Simulation summary

| formula | symmetry | system | theory | remark | result |
|---|---|---|---|---|---|
| Ru diffusion along the Σ9 (114)[11̄0] symmetric tilt grain boundary in bcc Mo | - | - | DFT (PBEsol) | the same calculation in r2SCAN missed its lab check | vacancy-mediated migration barrier of substitutional Ru on Mo sites along [11̄0], as an Ru–vacancy pair 1.30 eV; vacancy-mediated migration barrier of substitutional Ru on Mo sites along [221̄], as an Ru–vacancy pair 1.75 eV; migration energy of the Ru interstitial or interstitialcy along [11̄0] 1.20 eV; migration energy of the Ru interstitial or interstitialcy along [221̄] 2.06 eV |
| zincite (ZnO) | - | Ir-for-Zn substitution, charge-state-specific ground-state geometry | DD-r2SCAN | not checked against measurements | (+2/+1) defect level above the top of the valence band 1.77 eV; rate of change with pressure of ET − EV for the (+2/+1) level -14 meV/GPa; pressure derivative of the (+2/+1) level depth below the conduction-band minimum 29 meV/GPa |
| GaN (P63mc) with Hf on 6.25% of the Ga sites (2.7×10²¹ cm⁻³) | - | periodic array of neutral dopants, at the undoped r2SCAN lattice, no spin-orbit coupling | LAK on r2SCAN geometries | not checked against measurements | Fermi level position above the conduction band edge of the undoped host in the rigid-band approximation (RBA) at the same electron count 1.853 eV; rigid-band density of states at the Fermi level of the undoped host at the same electron concentration 3.6e+21 per eV per cm³ |
| amorphous In-Zn oxide (In:Zn = 2:1) | - | O atom (neighbours In at 2.06 Å (which has 5 O), In at 2.09 Å (6 O), In at 2.15 Å (6 O)), defect-free, quenched sample 7, 1 eV broadening, energy scale calibrated to ZnO's measured peak | r2SCAN with a full core hole | not checked against measurements; a learned potential made the glass | X-ray absorption cross-section σ at O K-edge peak 1 of 4 0.99 Mb; peak absorption cross section at the oxygen K edge (2nd peak out of 4) 0.75 Mb; O K-edge XANES peak cross-section (peak 3 of 4) 0.48 Mb; O K-edge absorption cross section at the 4th of 4 peaks 0.39 Mb |
| amorphous In-Ga-Zn oxide (In:Ga:Zn = 4:1:1) | - | Ga atom (bonded to 4 O; 3.49 Å from the defect) at interstitial H (charge -1; as a hydroxyl; nearest metals Zn at 2.3 Å, In at 2.6 Å, In at 2.6 Å, Zn at 2.9 Å and In at 3.0 Å) | r2SCAN meta-GGA | such values missed their lab check; a learned potential made the glass; it may ionize in a larger cell; metals trap two of the electrons, and in HSE06 such forms are almost never as stable as charge +1 | NQCC C_Q for Ga-71 -5.8 MHz; asymmetry parameter η of the electric field gradient tensor 0.89 |
| cubic Y₂O₃ | Ia3̄, #206 | O self-interstitial complexed with a Si-for-Y substitution, charge -1, C1 symmetry, local vibrational mode: the highest of 5 found about its light atoms, mainly a stretch of Si-O | r2SCAN meta-GGA | - | KE(defect O)/KE(mode) 0.68; KE(defect Si)/KE(mode) 0.27; angle between ⟨111⟩ and the displacement of the defect O atom 7 ° |
| otherwise clean Ge(001)-(2×1) surface | - | reaction GaCH3* → Ga* + CH3* (decomposition of an adsorbed fragment; the group's CH3 moves to a surface Ge atom that is two bonds from its site) bridging the two atoms of one dimer (Ge and Ge), surface supercell of 2.56 nm² | rev-vdW-DF2//r2SCAN+rVV10 | not checked against measurements; the initial surface has a lower form; the surface rearranged as it relaxed | energy change of the reaction -0.93 eV |
| wurtzite AlN | - | Ti-for-Al substitution complexed with an O-for-N substitution, charge +1, spin 1/2, about Cs symmetry, nucleus: Al with 4 N at 1.87 to 1.90 Å, 3.16 Å from the atom with the most spin, mean of 2 alike | HSE06 hybrid DFT | - | ²⁷Al nuclear quadrupole coupling constant (NQCC) -2.18 MHz; ηQ 0.18; atomic spin population (Voronoi partitioning) 0.004 electrons; s-orbital spin population in the atom's PAW sphere 0.001 electrons; Np↑ − Np↓ in the atom's PAW sphere 0.002 electrons |
| Hf-doped Zn₂SnO₄ (P₄₁₂₂), 12.5% Hf_Zn, 3.1×10²¹ cm⁻³ | - | ordered neutral dopants, site CN = 6 (O neighbors), undoped-host lattice (r2SCAN), site sym. 1, w/o SOC | LAK on r2SCAN geometries | not checked against measurements; another form is close in energy, and other methods may prefer it | theoretical centroid of the second-lowest in-gap impurity band, measured from the valence band maximum 2.54 eV; theoretical E_min − E_VBM of the second-lowest impurity band in the gap 1.61 eV; theoretical second-lowest in-gap impurity-band top, E − E_VBM 2.93 eV; band filling of the second-lowest impurity band inside the gap 100 %; fraction on the hafnium atom of the second-lowest impurity band in the gap 2 %; share on Hf's neighbours of the second-lowest impurity band in the gap 39 % |
| aqueous reaction Si(NH₂)(OH)₂-N(SiH₃)₂ + HF + HCl (Si–N cleavage, silicon nitride cluster model) | - | associative route in 1 M pre-associated etchant with 3 extra explicit solvent waters | PBE0-D3(BJ)/SMD//B3LYP-D4 | this method missed its lab check; probably overstates the barrier, as another protonated group would leave first; ωB97M-V's Si-N barriers are far below those from measured etch rates | largest free energy barrier at 25 °C measured from the reactants or any preceding minimum 26.4 kJ mol⁻¹; log₁₀(k_TST/s⁻¹) per bond (25 °C, [preassociated etchant] = 1 M) 8.2 |
| amorphous 2:1:3 indium-gallium-zinc oxide | - | O atom (bonded to 3 In and 1 Ga; 3.58 Å from the defect) at interstitial H (charge +1; as a hydroxyl; nearest metals Ga at 2.2 Å, Zn at 2.4 Å, Zn at 2.6 Å, Ga at 2.9 Å and In at 2.9 Å) | HSE06 on r2SCAN geometries | such values missed their lab check; a learned potential made the glass | ¹⁷O quadrupole coupling C_Q (eQV_zz/h) 2.31 MHz |
| single Al atom adsorbed at a close-packed step of Pt(100) | - | - | RPBE | - | ΔE(terrace → step foot) -0.151 eV |
| NH₂/NH-terminated β-Si₃N₄(0001) (6.0 NH₂ nm⁻², 6.0 NH nm⁻²) | - | band of the symmetric N-H stretch of weakly hydrogen-bonded NH2 bonded to Hf and Si (one mode per cell) at the reacting site after the step N-Hf(NH2)(NEtMe)2* + NH3 → N-Hf(NH2)2(NEtMe)* + HNEtMe (earlier: Hf(NEtMe)4 binds at N-H and loses NEtMe as HNEtMe, then NH3 replaces the grafted group's NEtMe with NH2, releasing HNEtMe), simulation cell of 1.5 nm² | r2SCAN+rVV10 | such values missed their lab check in r2SCAN+rVV10; the product may have lower forms | harmonic vibrational frequency 3454 1/cm; harmonic frequency with H replaced by D 2500 1/cm |
| the fourth transition state in the aqueous cleavage of the Ge-Si bond of GeH2F-SiH3 (a cluster model of SiGe) by OH⁻ | - | 3 further explicit waters, etchant at 1 mol/L, associative path; at this point: H transfer | ωB97M-V/SMD//B3LYP-D4 | - | IAO partial charge of the central Ge 1.20 e; leaving Si atom charge (IAO) -0.07 e |
| one Se atom on free-standing graphene with a six-atom hole (one ring) whose 6 rim atoms each carry one H | - | - | transition-state theory on RPBE-D3(0) on r2SCAN+rVV10 geometries | not checked against measurements; the atom probably desorbs more easily than it passes; rough, by a factor of ten or more; no tunnelling | log10 of the jump frequency in s⁻¹ from the landing site over the through-membrane barrier at 25 °C -4.9; log10 of the jump frequency in s⁻¹ from the landing site over the through-membrane barrier at 400 °C 4.7 |
| amorphous 5:1:6 indium-gallium-zinc oxide | - | Zn atom (bonded to 4 O; 3.20 Å from the defect) at interstitial H (charge +1; as a hydroxyl; nearest metals Zn at 2.4 Å, Ga at 2.6 Å, Zn at 2.6 Å, Zn at 2.7 Å and In at 2.8 Å) | HSE06 on r2SCAN geometries | such values missed their lab check; a learned potential made the glass | ⁶⁷Zn quadrupolar coupling constant C_Q 12.9 MHz |
| hydroxyl-covered α-phase Al₂O₃(11̄02), terminal OH 4.1 nm⁻², bridging OH 4.1 nm⁻² | - | etch step HF(g) → F (on 1 Al) + H (on 1 O) (HF splitting its H-F bond, starting over Al and O), in-plane cell area of 1.22 nm² | r2SCAN+rVV10 | - | ZPE correction to the reaction energy (separated reactants → product) 0.12 eV |
| Ti diffusion along the Σ3 (112)[1-10] symmetric tilt grain boundary in fcc Rh | - | - | r2SCAN meta-GGA | this method missed its lab check | substitutional titanium energy relative to the most stable titanium state there 0.00 eV; energy difference between the substitutional Ti–vacancy pair on Rh sites and the most stable state of Ti there 1.44 eV; excess energy of interstitial or interstitialcy Ti over the most favorable Ti state there 2.37 eV |
| Pca2₁ HfO₂ with 6.25% Er on cation sites, compensated by vacancies on 1.56% of O sites | - | (001)-oriented film at +2% epitaxial strain, biaxial, one Hf₃₀Er₂O₆₃ special quasirandom structure, uniform switching through the t-phase | HSE06 on r2SCAN+rVV10 geometries | the tetragonal structure is no minimum here, so the path may pass by others; 4f levels left out | theoretical band-gap energy (at the transition state) 5.45 eV |
| amorphous 2:3:1 indium-gallium-zinc oxide | - | Ga atom (bonded to 4 O; 3.21 Å from the defect) at interstitial H (charge +1; as a hydroxyl; nearest metals Ga at 2.4 Å, Ga at 2.5 Å, Ga at 3.2 Å, Ga at 3.2 Å and In at 3.5 Å) | r2SCAN meta-GGA | not checked against measurements; a learned potential made the glass; includes a lasting rearrangement of the glass; without the cell's charged background, about 0.2 eV higher per unit of positive charge; with the core hole its sign may differ | Ga 1s XPS binding energy shift (initial-state approximation) referenced to the mean of all Ga sites in the defect-free film -0.27 eV; initial-state Ga 1s core-level shift (CLS) from the same atom's binding energy in the pristine structure 0.06 eV |
| Ag interstitial in carbon-doped oxide (SiCOH) with CH3:Si = 2:3 | - | mean over the most stable site of each cell | r2SCAN meta-GGA | not checked against measurements; the glass is a bond-switching model; inside a band | (+2/+1) defect level above the top of the valence band -0.97 eV |
| Hf–N bond breaking by HF₂⁻(aq) in the HfF₃-NH₂ cluster model of an oxidized Hf nitride surface | - | 3 additional explicit waters, etchant concentration 1 mol/L, via initial coordination of the entering group to the metal | DLPNO-CCSD(T)/CBS//B3LYP-D4 plus ωB97M-V/SMD solvation | this method missed its lab check; the change with temperature is unreliable; the metal has fewer neighbors than in many solids, so may react far more easily than its film; the metal may hold too few waters; ωB97M-V's barriers on metals are below measured ones | decadic logarithm of the Eyring–Polanyi rate per bond in s⁻¹ at 80 °C with etchant at 1 mol dm⁻³ 4.9 |
| B3 AlAs | - | H in an interstitial position complexed with the As vacancy, charge +2, C3v symmetry, local vibrational mode: the 3rd highest of 3, mostly of atoms other than the defect's H, in a phonon gap | r2SCAN meta-GGA | its lab check passed, but had no case like this | H→D isotope shift of the defect's harmonic vibrational frequency -2.9 1/cm; harmonic frequency ratio r = ω(H)/ω(D) for deuterium substitution of the defect's hydrogen 1.011 |
| α-cristobalite SiO₂(101) slab with 4.9 single Si–OH groups per square nanometer of surface | - | reaction Sn-O-H* + SiH(NMe2)3 → Sn-O-SiH(NMe2)2* + HNMe2 (next cycle's ligand exchange; following O-H* + SnCl4 → O-SnCl3* + HCl and then O-SnCl3* + H2O → O-SnCl2(OH)* + HCl and then O-SnCl2(OH)* + H2O → O-SnCl(OH)2* + HCl and then O-SnCl(OH)2* + H2O → O-Sn(OH)3* + HCl; the grafted Sn is bonded to one O and one OH of the surface), simulation cell of area 1.63 nm² | transition-state theory on rev-vdW-DF2//r2SCAN+rVV10 | r2SCAN+rVV10 missed its lab check on barriers; a lower path may exist; the barrier may be largely the molecule's release from another site; the starting surface has a lower form | lg(k/s⁻¹) for passage over the barrier from the adsorbed state at 100 °C 6.0; lg(k/s⁻¹) for passage over the barrier from the adsorbed state at 200 °C 7.5; lg(k/s⁻¹) for passage over the barrier from the adsorbed state at 300 °C 8.4; lg(k/s⁻¹) for passage over the barrier from the adsorbed state at 400 °C 9.1 |
| CH₃OH* dissociation to CH₃O* + H* on PF₃/Ru(0001) with 2.9 PF₃ species/nm² | - | A = 1.02 nm² | harmonic transition-state theory on r2SCAN+rVV10//rev-vdW-DF2 | the same calculation in rev-vdW-DF2 missed its lab check on clean surfaces' barriers | log10(kf/s⁻¹) at 200 °C 4.9; log10(kf/s⁻¹) at 300 °C 6.3; log10(kf/s⁻¹) at 400 °C 7.3; log10 kb (s⁻¹ per site, unit coverages) at 300 °C 1.2 |
| 4H-SiC | P63mc | B on C's site next to a vacancy of Si, on the hexagonal site of C and the hexagonal site of Si, net spin 0 μB at charge +1 and 1 μB at charge 0 | r2SCAN + one-dimensional multiphonon theory with HSE06 coupling | one charge is never the lowest (negative U); the same atoms are lower as another defect; the spin is unsure; it has rearranged away from the named sites; the carrier changes its orbital on the way; other routes probably dominate; such values missed their lab check badly, and real capture can be far faster | direct multiphonon hole capture cross-section at room temperature, charge state 0 1.2e-21 cm² |
| gaseous MgCp2(OH2) | - | name: aquabis(cyclopentadienyl)magnesium | binary-encounter-Bethe (BEB) theory on Hartree-Fock orbitals with an ωB97M-V threshold | not checked against measurements | total ionization cross section at an incident electron energy of 8 eV 0.125 Å²; total ionization cross section at an incident electron energy of 10 eV 1.76 Å²; total ionization cross section at an incident electron energy of 12 eV 3.53 Å²; total ionization cross section at an incident electron energy of 15 eV 6.15 Å²; total ionization cross section at an incident electron energy of 20 eV 11.5 Å²; total ionization cross section at an incident electron energy of 30 eV 19.6 Å² |
| diffusion of Pt along the Σ11 (113)[11̄0] symmetric tilt GB in fcc Ir | - | - | r2SCAN meta-GGA | this method missed its lab check | substitutional platinum energy relative to the most stable platinum state there 0.00 eV; energy difference between the substitutional Pt–vacancy pair on Ir sites and the most stable state of Pt there 1.27 eV |
| amorphous 2:1:2 indium-gallium-zinc oxide | - | O atom (bonded to 1 In, 1 Ga and 2 Zn at 1.86 to 2.25 Å), sample 7, generated by quenching, no defect introduced | r2SCAN with semicore states | such values missed their lab check; a learned potential made the glass | ¹⁷O quadrupole coupling C_Q (eQV_zz/h) 1.66 MHz |
| cubic GaAs | - | Li in an interstitial position complexed with a Cu-for-Ga substitution, charge -1, atom: As with 1 Cu at 2.42 Å, 3 Ga at 2.43 to 2.46 Å and 1 Li at 2.69 Å, 2.4 Å from the defect | PBEsol ΔSCF on r2SCAN geometries | such values missed their lab check; one k-point can split like atoms by about 0.3 eV | As 3d core-level shift (CLS) referenced to the ideal bulk crystal -0.49 eV |
| diffusion of the pair of substitutional Cl and a vacancy on N sites along the (10-12) twin boundary in WC-type TaN | - | - | r2SCAN meta-GGA | not checked against measurements; not relaxed in its magnetic state | defect segregation energy with respect to bulk TaN (negative = bound) -4.56 eV |
| w-ZnO with 2.08% Ge and 2.08% compensating vacancies on the cation sublattice | - | σ = 0, single SQS configuration, Zn₄₆GeO₄₈ | r2SCAN+rVV10 | not checked against measurements | piezoelectrically stiffened longitudinal sound velocity along the c axis 6.32 km/s |